Crystal; Symmetry; Theory; Calculated bandgap energy [eV]
Ga2Si; P-1; DFT-r2SCAN; 0.00